Computed values

Compound & Space group & System & Theory & Remark & Result \\
\hline
monoclinic Pt-Sn compound Pt3Sn4 & C2/m & - & PBEsol & - & average volume per atom 21.0 Å^3/atom \\
triclinic Cd2SnPbP3Sb & P1 & - & PET-MAD-S 1.6 (machine-learned potential) & - & isotropic shear modulus μ (Hill approximation) 22.31 GPa; polycrystalline Young's modulus (Hill) 58.65 GPa; ω_max(Γ) of the simulation cell 312.4 1/cm; excess enthalpy over a mechanical mixture of C2 Cd2Sn2P3Sb and C2 Cd2Pb2P3Sb 1.408 meV/atom; Poisson's ratio (Hill) 0.314; isotropic aggregate VP 3.832 km/s \\
monoclinic niobium molybdenum carbide Nb2Mo2C3 & C2/m & substitutional titanium impurity at the niobium site, 1 in 8 & r2SCAN & - & density of states within about 0.4 eV of the Fermi energy 0.398 states/eV per atom \\
trigonal yttrium nickel indium silicide Y3NiIn3Si2 & P31m & neutral yttrium interstitial, 27-atom cell, from the pure elements & LDA & doubtful: it includes the strain energy of another functional's geometry & defect formation enthalpy ΔHf 2.77 eV \\
TiMo3C2N2 & P3m1 & - & r2SCAN & - & a-axis lattice constant 2.892 Å; c-axis length 11.25 Å \\
tetragonal Nb-Ir-Cu compound NbIr2Cu (100) & I4/mmm & 3.9 Å film & HSE06 & doubtful: it includes the strain energy of another functional's geometry & surface energy γ 2.93 J/m² \\
rhombohedral Ti2CSb (11-20) & R-3m & 8.0 Å film & rev-vdW-DF2 & - & calculated bandgap 0.00 eV \\
HgGeSe & P3m1 & (11-20) surface, 3.9 Å film & r2SCAN & - & E_vac − E_VBM 5.07 eV \\